Crystal  System  Theory  Shortest bond from adsorbate C to surface Ir [Å]  Longest C-C bond length within the adsorbate [Å]
MeCpH on Ir(100)  MeCpH: 1-methylcyclopentadiene  rev-vdW-DF2  2.14  1.53